First-principles data

Within BLYP, Ba2PtAuAs2 in P-6m2, No. 187 (remark: doubtful) is found to have a density of states within about 0.4 eV of the Fermi energy of 0.321 states/eV per atom. A neutral Si vacancy (site 1 of 2) in Pd4GeSi in P-6 (36-atom cell) was studied in GGA-PBEsol, where its density of states within about 0.4 eV of the Fermi energy equals 0.323 states/eV per atom.